DFT results

CrPt2Ag intermetallic (space group P4/mmm, #123) by SevenNet-l3i5 (machine-learned potential) → bulk modulus 172 GPa
Ti2PSn (space group P63/mmc, #194) by DFT (PBEsol) → volume 17.5 Å³ per atom
iron zinc oxide FeZn3O4 (space group Amm2, #38), UUD spin structure by DFT (PBEsol) → density of states within about 0.4 eV of the Fermi level 0.367 states/eV per atom, spin polarisation near the Fermi level -26.21 %, largest spin moment on one atom 3.514 μB
Zn4Hg2S3Se3 (space group P3m1, #156) by GLLB-SC → calculated band gap 1.29 eV
Zr2Hf2CN3 (space group P3m1, #156), pressurized to 3 GPa by r2SCAN meta-GGA → change in volume -1.131 %
Pb2Ba2Sb2O (space group I4/mmm, #139) by DFT (PBEsol) → formation energy -0.98 eV per atom
Be2F3I (space group Cm), +1.5% uniaxial strain along [010] by HSE06+D3 → calculated smallest direct gap 6.053 eV, energy relative to the unstrained cell 1.298 meV/atom, uniaxial stress, positive in tension 1.527 GPa
ordered Hf0.5Ti0.5Pd3 (space group P4/mmm, #123) by r2SCAN meta-GGA → lattice constant a 3.941 Å, lattice constant c 15.73 Å, density 11.76 g/cm³, mean distance to the nearest neighbour 2.764 Å